Compound; Symmetry; Theory; Remark; Result
Al2NP; R3m; HSE; -; mean atomic volume 14.9 Å^3/atom
Bi4SSc5; I4/mmm; GGA-PBEsol; -; formation enthalpy -0.92 eV atom⁻¹
Ag2AuSe2; C2/m; PET-OMat-S (machine-learned potential); doubtful: it relaxed to a cell whose proportions differ from the given one's by over 8%; mean atomic volume 26.6 Å^3/atom
LaLiNiSi; F-43m; PBEsol+DMFT; -; calculated band gap Eg 0.53 eV